HSE06 on r²SCAN geometries gives an O atom (bonded to 2 In and 1 Zn; 3.17 Å from the defect) at interstitial H (charge +1; as a hydroxyl; nearest metals Zn at 2.5 Å, Zn at 2.5 Å, In at 2.7 Å, Ga at 3.0 Å and Ga at 3.0 Å) in InGaZnO4 quenched into the amorphous state at 270 K ps⁻¹ (remark: such values missed their lab check; a learned potential made the glass) a quadrupole coupling C_Q of ¹⁷O of 5.48 MHz.